Simulation summary

crystal	space group	system	theory	remark	substitutional energy [eV]
Cd2HgS3	Cm	Cl substituting for S (site 2 of 6), 1 in 18	MS-B86bl	doubtful: it includes the strain energy of another functional's geometry	0.19
Ni₁₃Ti₃	#187	Fe atom occupying a Ni lattice site (Fe(Ni)) (next to 8 Ni and 4 Ti), on 1 of 39 sublattice sites	GGA-PBEsol	-	0.69